Relaxed structures from a DFT study of the etch step HCl(g) → Cl (on 1 Zr) + H (on 1 O) (HCl splitting its H-Cl bond, starting over Zr and O) on fluorinated monoclinic ZrO2(001), with 7.5 bridging F per nm²

They can include metastable forms, forms that only their symmetry keeps from distorting, and reference structures, such as a clean host or a free molecule. Many lattices were held, and may come from another functional. Learned potentials proposed many of the starting structures, and made any amorphous part.

A slab (1 Cl, 16 F, 1 H, 56 O and 32 Zr atoms), relaxed in r2SCAN+rVV10 with the first 28 atoms held:
106
Lattice="10.2553 0 0 0 10.4642 0 0 0 27.5" pbc="T T F"
F 4.083 1.177 6
F 9.21 1.177 6
F 4.082 6.41 6.001
F 9.21 6.41 6
O 4.286 3.775 6.25
O 9.414 3.775 6.249
O 4.287 9.007 6.25
O 9.413 9.007 6.25
F 1.43 0.992 6.605
F 6.557 0.99 6.606
F 1.429 6.222 6.605
F 6.558 6.223 6.606
Zr 3.063 4.962 7.159
Zr 8.192 4.962 7.159
Zr 3.063 10.194 7.159
Zr 8.191 10.194 7.16
Zr 0.015 2.413 7.381
Zr 5.142 2.413 7.381
Zr 0.015 7.645 7.381
Zr 5.143 7.645 7.382
O 1.687 3.578 7.772
O 6.816 3.578 7.772
O 1.687 8.81 7.772
O 6.815 8.811 7.773
O 3.662 1.249 8.48
O 8.789 1.249 8.48
O 3.662 6.481 8.479
O 8.79 6.48 8.48
O 4.071 3.918 8.797
O 9.198 3.919 8.797
O 4.07 9.151 8.797
O 9.199 9.151 8.798
O 0.891 1.597 9.278
O 6.018 1.597 9.278
O 0.891 6.83 9.278
O 6.019 6.829 9.278
Zr 2.494 2.798 9.704
Zr 7.621 2.797 9.704
Zr 2.494 8.029 9.704
Zr 7.622 8.03 9.705
Zr 4.766 0.226 10.137
Zr 9.894 0.226 10.136
Zr 4.767 5.458 10.136
Zr 9.893 5.459 10.136
O 1.285 4.239 10.498
O 6.411 4.237 10.5
O 1.284 9.47 10.499
O 6.411 9.47 10.5
O 3.193 1.329 11.091
O 8.321 1.329 11.091
O 3.194 6.559 11.09
O 8.321 6.561 11.09
O 3.651 3.877 11.39
O 8.777 3.877 11.391
O 3.65 9.109 11.392
O 8.778 9.11 11.392
O 0.429 0.965 11.991
O 5.556 0.965 11.991
O 0.429 6.198 11.991
O 5.557 6.197 11.99
Zr 2.087 4.985 12.344
Zr 7.213 4.981 12.349
Zr 2.085 10.214 12.347
Zr 7.213 10.212 12.349
Zr 4.348 2.416 12.78
Zr 9.469 2.413 12.778
Zr 4.348 7.646 12.78
Zr 9.475 7.648 12.781
O 0.838 3.596 13.188
O 5.965 3.598 13.192
O 0.842 8.828 13.19
O 5.965 8.83 13.192
O 2.76 1.296 13.701
O 7.888 1.294 13.696
O 2.762 6.529 13.697
O 7.889 6.528 13.697
O 3.194 3.97 13.989
O 8.323 3.967 13.992
O 3.199 9.202 13.992
O 8.325 9.2 13.992
O 0.002 1.666 14.722
O 5.128 1.662 14.725
O 0.002 6.898 14.725
O 5.13 6.895 14.725
Zr 1.689 2.806 15.076
Zr 6.824 2.797 15.097
Zr 1.695 8.027 15.095
Zr 6.826 8.025 15.093
Zr 3.773 0.255 15.33
Zr 8.893 0.263 15.341
Zr 3.766 5.496 15.341
Zr 8.892 5.497 15.339
F 0.304 4.256 15.833
F 5.427 4.252 15.843
F 0.306 9.489 15.84
F 5.43 9.488 15.838
O 7.662 1.442 16.25
O 2.529 1.439 16.253
O 2.534 6.672 16.251
O 7.662 6.673 16.252
F 2.76 4.019 16.468
F 7.895 4.03 16.474
F 2.77 9.266 16.475
F 7.893 9.26 16.473
H 2.461 1.542 18.021
Cl 2.457 1.575 19.323

A slab (1 Cl, 16 F, 1 H, 56 O and 32 Zr atoms), relaxed in r2SCAN+rVV10 with the first 28 atoms held:
106
Lattice="10.2553 0 0 0 10.4642 0 0 0 27.5" pbc="T T F"
F 4.083 1.177 6
F 9.21 1.177 6
F 4.082 6.41 6.001
F 9.21 6.41 6
O 4.286 3.775 6.25
O 9.414 3.775 6.249
O 4.287 9.007 6.25
O 9.413 9.007 6.25
F 1.43 0.992 6.605
F 6.557 0.99 6.606
F 1.429 6.222 6.605
F 6.558 6.223 6.606
Zr 3.063 4.962 7.159
Zr 8.192 4.962 7.159
Zr 3.063 10.194 7.159
Zr 8.191 10.194 7.16
Zr 0.015 2.413 7.381
Zr 5.142 2.413 7.381
Zr 0.015 7.645 7.381
Zr 5.143 7.645 7.382
O 1.687 3.578 7.772
O 6.816 3.578 7.772
O 1.687 8.81 7.772
O 6.815 8.811 7.773
O 3.662 1.249 8.48
O 8.789 1.249 8.48
O 3.662 6.481 8.479
O 8.79 6.48 8.48
O 4.071 3.917 8.791
O 9.198 3.917 8.793
O 9.195 9.149 8.802
O 4.074 9.151 8.799
O 0.89 1.595 9.275
O 6.018 1.597 9.285
O 0.892 6.828 9.275
O 6.017 6.832 9.277
Zr 2.495 2.792 9.697
Zr 7.623 2.798 9.702
Zr 2.496 8.028 9.7
Zr 7.614 8.037 9.713
Zr 4.78 0.219 10.15
Zr 9.892 0.225 10.133
Zr 4.765 5.455 10.127
Zr 9.884 5.461 10.133
O 1.274 4.23 10.492
O 6.407 4.235 10.493
O 1.289 9.478 10.485
O 6.421 9.473 10.52
O 3.192 1.325 11.101
O 8.317 1.324 11.097
O 3.192 6.552 11.082
O 8.314 6.565 11.092
O 3.641 3.873 11.373
O 8.767 3.873 11.379
O 3.651 9.102 11.391
O 8.787 9.118 11.409
O 0.431 0.961 11.98
O 5.547 0.95 12.019
O 0.42 6.194 11.977
O 5.561 6.197 11.976
Zr 2.077 4.995 12.316
Zr 7.208 4.974 12.34
Zr 2.073 10.203 12.337
Zr 7.244 10.226 12.402
Zr 4.322 2.405 12.768
Zr 9.437 2.384 12.774
Zr 4.373 7.641 12.772
Zr 9.467 7.655 12.787
O 0.889 8.767 13.148
O 0.81 3.611 13.196
O 5.926 3.602 13.177
O 5.984 8.829 13.202
O 2.722 1.282 13.738
O 7.868 1.326 13.712
O 2.782 6.519 13.679
O 7.883 6.53 13.695
O 3.161 3.962 13.956
O 8.3 3.971 13.968
O 3.225 9.193 13.986
O 8.36 9.215 14.043
O 5.04 1.679 14.731
O 10.241 1.663 14.667
O 0.022 6.832 14.695
O 5.139 6.888 14.715
Zr 1.623 2.833 15.008
Zr 6.791 2.782 15.072
Zr 1.703 7.962 15.066
Zr 6.867 8.021 15.087
Zr 3.796 0.189 15.301
Zr 3.785 5.473 15.311
Zr 8.88 5.471 15.323
Zr 8.918 0.315 15.581
F 0.328 9.352 15.733
F 0.31 4.255 15.831
F 5.429 9.481 15.823
F 5.428 4.252 15.856
O 7.418 1.365 16.23
O 2.55 6.616 16.246
O 7.66 6.635 16.25
O 2.448 1.34 16.324
F 2.777 3.928 16.41
F 7.922 3.961 16.445
F 2.786 9.237 16.468
F 7.871 9.205 16.524
H 1.759 0.999 16.957
Cl 10.086 1.004 17.695

A slab (1 Cl, 16 F, 1 H, 56 O and 32 Zr atoms), relaxed in r2SCAN+rVV10 with the first 28 atoms held:
106
Lattice="10.2553 0 0 0 10.4642 0 0 0 27.5" pbc="T T F"
F 4.083 1.177 6
F 9.21 1.177 6
F 4.082 6.41 6.001
F 9.21 6.41 6
O 4.286 3.775 6.25
O 9.414 3.775 6.249
O 4.287 9.007 6.25
O 9.413 9.007 6.25
F 1.43 0.992 6.605
F 6.557 0.99 6.606
F 1.429 6.222 6.605
F 6.558 6.223 6.606
Zr 3.063 4.962 7.159
Zr 8.192 4.962 7.159
Zr 3.063 10.194 7.159
Zr 8.191 10.194 7.16
Zr 0.015 2.413 7.381
Zr 5.142 2.413 7.381
Zr 0.015 7.645 7.381
Zr 5.143 7.645 7.382
O 1.687 3.578 7.772
O 6.816 3.578 7.772
O 1.687 8.81 7.772
O 6.815 8.811 7.773
O 3.662 1.249 8.48
O 8.789 1.249 8.48
O 3.662 6.481 8.479
O 8.79 6.48 8.48
O 4.071 3.916 8.791
O 9.198 3.918 8.794
O 4.065 9.15 8.802
O 9.205 9.15 8.796
O 0.898 1.594 9.277
O 6.016 1.596 9.276
O 0.888 6.832 9.275
O 6.023 6.827 9.273
Zr 2.497 2.799 9.704
Zr 7.62 2.793 9.696
Zr 2.484 8.036 9.709
Zr 7.626 8.029 9.701
Zr 4.763 0.225 10.139
Zr 9.912 0.221 10.142
Zr 4.77 5.457 10.128
Zr 9.883 5.461 10.132
O 1.279 4.238 10.489
O 6.406 4.23 10.495
O 1.295 9.472 10.525
O 6.414 9.474 10.482
O 3.186 1.328 11.124
O 8.33 1.328 11.088
O 3.191 6.562 11.086
O 8.321 6.561 11.089
O 3.649 3.871 11.373
O 8.765 3.881 11.385
O 3.654 9.117 11.41
O 8.788 9.108 11.384
O 0.44 0.969 11.999
O 5.56 0.959 11.978
O 0.443 6.213 11.967
O 5.548 6.189 11.98
Zr 2.103 5.007 12.308
Zr 7.191 4.969 12.348
Zr 7.212 10.197 12.336
Zr 2.11 10.226 12.4
Zr 4.341 2.39 12.79
Zr 9.435 2.397 12.755
Zr 9.492 7.645 12.775
Zr 4.35 7.655 12.784
O 0.798 3.639 13.172
O 5.94 3.594 13.197
O 0.865 8.825 13.199
O 5.999 8.788 13.155
O 7.869 1.27 13.686
O 2.766 6.537 13.69
O 7.906 6.506 13.685
O 2.734 1.32 13.807
O 3.174 3.986 13.944
O 8.299 3.936 13.995
O 3.242 9.217 14.039
O 8.342 9.178 13.972
O 5.132 1.616 14.665
O 10.239 1.673 14.659
O 5.16 6.835 14.695
O 0.017 6.881 14.713
Zr 1.629 2.859 14.961
Zr 6.812 2.765 15.119
Zr 1.725 8.018 15.089
Zr 6.856 7.987 15.062
Zr 8.911 0.243 15.312
Zr 3.782 5.478 15.317
Zr 8.894 5.48 15.321
Zr 3.853 0.273 15.523
F 5.424 9.358 15.738
F 0.299 4.254 15.845
F 0.305 9.473 15.827
F 5.406 4.21 15.851
O 7.74 1.452 16.241
O 2.549 6.626 16.244
O 2.214 1.377 16.328
O 7.689 6.66 16.251
F 2.764 3.916 16.404
F 7.878 9.26 16.441
F 7.882 4.033 16.473
F 2.732 9.226 16.507
H 2.471 1.612 17.234
Cl 4.746 1.025 17.689
